transition-state theory on HSE06-D3(BJ)//r2SCAN+rVV10 with a CCSD(T) cluster correction run on (0001)-oriented beta-Si₃N₄ with surface concentrations of 6.0 NH₂/nm2 and 6.0 NH/nm2, reaction N-H* + AlH3(NEtMe2) → N-AlH2(NEtMe2)* + H2 (first ligand exchange), 1.50 nm² supercell (remark: r2SCAN+rVV10 missed its lab check on barriers) finished: log10 of the rate constant of crossing the barrier in s⁻¹ (from the adsorbed state, 100 °C) = -1.5, log10 of the rate constant of crossing the barrier in s⁻¹ (from the adsorbed state, 200 °C) = 1.5, log10 of the rate constant of crossing the barrier in s⁻¹ (from the adsorbed state, 300 °C) = 3.5, log10 of the rate constant of crossing the barrier in s⁻¹ (from the adsorbed state, 400 °C) = 5.0
transition-state theory on rev-vdW-DF2//r2SCAN+rVV10 run on 2×1-reconstructed Si(100) surface with each dimer atom capped by a single hydrogen atom, reaction Si-H* + BEt3 → Si-BEt2* + C2H6 (ligand exchange on a hydrogen-ended surface), 1.18 nm² supercell (remark: not checked against measurements) finished: log10 of the rate constant of crossing the barrier in s⁻¹ (from the adsorbed state, 100 °C) = 0.4, log10 of the rate constant of crossing the barrier in s⁻¹ (from the adsorbed state, 200 °C) = 2.9, log10 of the rate constant of crossing the barrier in s⁻¹ (from the adsorbed state, 300 °C) = 4.5, log10 of the rate constant of crossing the barrier in s⁻¹ (from the adsorbed state, 400 °C) = 5.7
transition-state theory on rev-vdW-DF2//r2SCAN+rVV10 run on hydroxylated α-cristobalite SiO₂(101) (single silanols, 4.9 OH/nm²), reaction O-H* + Si2Cl6 + H2O → O-Si(SiCl3)Cl2* + HCl + H2O (first ligand exchange; SiCl3 = trichlorosilyl), 1.63 nm² supercell (remark: r2SCAN+rVV10 missed its lab check on barriers; the products lie above the transition state) finished: log10 of the rate constant of crossing the barrier in s⁻¹ (from the adsorbed state, 100 °C) = 4.2, log10 of the rate constant of crossing the barrier in s⁻¹ (from the adsorbed state, 200 °C) = 5.6, log10 of the rate constant of crossing the barrier in s⁻¹ (from the adsorbed state, 300 °C) = 6.4, log10 of the rate constant of crossing the barrier in s⁻¹ (from the adsorbed state, 400 °C) = 7.0
transition-state theory on rev-vdW-DF2//r2SCAN+rVV10 run on hydroxylated α-Al2O3(0001), with 15.3 bridging OH per nm², reaction O-H* + P(NMe2)3 → O-P(NMe2)2* + HNMe2 (first ligand exchange), 1.37 nm² cell (remark: r2SCAN+rVV10 missed its lab check on barriers; a lower path may exist) finished: log10 of the rate constant of crossing the barrier in s⁻¹ (from the adsorbed state, 100 °C) = -15.8, log10 of the rate constant of crossing the barrier in s⁻¹ (from the adsorbed state, 200 °C) = -9.9, log10 of the rate constant of crossing the barrier in s⁻¹ (from the adsorbed state, 300 °C) = -6.0, log10 of the rate constant of crossing the barrier in s⁻¹ (from the adsorbed state, 400 °C) = -3.3